Simulation summary

Within ωB97M-V//r2SCAN+rVV10, the reaction Hf* + 4 F* + N2H4(g) → Hf vacancy + HfF4(N2H4)(g) at a top Hf atom (originally bonded to 6 F) on (100) HfF₄ surface (lateral cell area of 1.52 nm²) (remark: not checked against measurements) is found to have an overall reaction energy per removed atom of 2.57 eV.
Within HSE06-D3(BJ)//r2SCAN+rVV10, the etch reaction SnF4(s) + 4 NH3(g) → Sn(NH2)4(g) + 4 HF(g) of crystalline SnF₄ (I4/mmm) (remark: only r2SCAN+rVV10 has a lab check's verdict) is found to have an overall reaction energy per removed atom of 3.65 eV.